* PtTeSe on HfS2: HSE06 with r2SCAN's spin-orbit shift theoretical lower sheet's gap 2.01 eV, theoretical upper sheet's gap 1.13 eV
* BiOI on PbI2: HSE06 with r2SCAN's spin-orbit shift theoretical lower sheet's gap 2.54 eV, theoretical upper sheet's gap 2.01 eV
* SnSe2 on HfNI: HSE06 with r2SCAN's spin-orbit shift theoretical lower sheet's gap 1.37 eV, theoretical upper sheet's gap 1.45 eV
* SnS2 on PtSe2: HSE06 with r2SCAN's spin-orbit shift theoretical lower sheet's gap 1.74 eV, theoretical upper sheet's gap 2.46 eV
* monolayer phosphorene stacked on monolayer ZrS3: HSE06 with r2SCAN's spin-orbit shift theoretical lower sheet's gap 2.01 eV, theoretical upper sheet's gap 1.55 eV
* monolayer MoxW1−xTe2 (x = 0.5) stacked on monolayer HfSeS: HSE06 with r2SCAN's spin-orbit shift theoretical lower sheet's gap 1.41 eV, theoretical upper sheet's gap 1.29 eV
* monolayer MgI2 stacked on monolayer SnSe2: HSE06 with r2SCAN's spin-orbit shift theoretical lower sheet's gap 1.45 eV, theoretical upper sheet's gap 4.25 eV
* monolayer YOBr stacked on monolayer BiITe: HSE06 with r2SCAN's spin-orbit shift theoretical lower sheet's gap 1.17 eV, theoretical upper sheet's gap 5.89 eV
* monolayer ZrS3 stacked on monolayer ZrS2: HSE06 with r2SCAN's spin-orbit shift theoretical lower sheet's gap 1.98 eV, theoretical upper sheet's gap 2.01 eV
* LaOI on BiTeI: HSE06 with r2SCAN's spin-orbit shift theoretical lower sheet's gap 1.17 eV, theoretical upper sheet's gap 4.50 eV
* monolayer BiTeI stacked on monolayer GaSe: HSE06 with r2SCAN's spin-orbit shift theoretical lower sheet's gap 2.98 eV, theoretical upper sheet's gap 1.17 eV
* monolayer CdBr2 stacked on monolayer InSe: HSE06 with r2SCAN's spin-orbit shift theoretical lower sheet's gap 2.39 eV, theoretical upper sheet's gap 4.38 eV
* monolayer HfS3 stacked on monolayer InSe: HSE06 with r2SCAN's spin-orbit shift theoretical lower sheet's gap 2.39 eV, theoretical upper sheet's gap 1.94 eV
* monolayer ZrSe3 stacked on monolayer WTeS: HSE06 with r2SCAN's spin-orbit shift theoretical lower sheet's gap 1.65 eV, theoretical upper sheet's gap 1.22 eV
* monolayer WSe2 stacked on monolayer HfNBr: HSE06 with r2SCAN's spin-orbit shift theoretical lower sheet's gap 2.97 eV, theoretical upper sheet's gap 1.72 eV
* Mo0.5W0.5Se2 on HfSSe: HSE06 with r2SCAN's spin-orbit shift theoretical lower sheet's gap 1.41 eV, theoretical upper sheet's gap 1.76 eV
* monolayer ZrSeS stacked on monolayer SnSe2: HSE06 with r2SCAN's spin-orbit shift theoretical lower sheet's gap 1.45 eV, theoretical upper sheet's gap 1.38 eV
* monolayer HgI2 stacked on monolayer HfNCl: HSE06 with r2SCAN's spin-orbit shift theoretical lower sheet's gap 3.37 eV, theoretical upper sheet's gap 2.56 eV
* monolayer YOI stacked on monolayer arsenene: HSE06 with r2SCAN's spin-orbit shift theoretical lower sheet's gap 2.12 eV, theoretical upper sheet's gap 4.44 eV
* monolayer CH stacked on monolayer WS2: HSE06 with r2SCAN's spin-orbit shift theoretical lower sheet's gap 2.04 eV, theoretical upper sheet's gap 4.32 eV
* Mo0.25W0.75Te2 on PtS2: HSE06 with r2SCAN's spin-orbit shift theoretical lower sheet's gap 2.62 eV, theoretical upper sheet's gap 1.22 eV
* monolayer WTe2 stacked on monolayer In2Se3-oct: HSE06 with r2SCAN's spin-orbit shift (remark: unreliable, as it has next to no gap) theoretical lower sheet's gap 1.50 eV, theoretical upper sheet's gap 1.14 eV
* monolayer CdBr2 stacked on monolayer HfSeS: HSE06 with r2SCAN's spin-orbit shift theoretical lower sheet's gap 1.41 eV, theoretical upper sheet's gap 4.38 eV
* monolayer MoSTe stacked on monolayer PtSeTe: HSE06 with r2SCAN's spin-orbit shift theoretical lower sheet's gap 1.13 eV, theoretical upper sheet's gap 1.49 eV